formula, symmetry, functional, DOS effective mass md* of the conduction band [m0], Nc at room temperature [cm^-3], energy distance from the lowest conduction band to the next [eV], mh* [m0], hole DOS mass mdh [m0], effective density of states in the valence band at room temperature [cm^-3]
stannite CuZn2InSe4, -, r2SCAN, 0.092, 7e+17, 1.75, 0.83, 1.8, 6.1e+19
monoclinic C6H8N2O, No. 14, r2SCAN+rVV10, 6.9, 4.5e+20, 0.00, 5.1, 7.7, 5.3e+20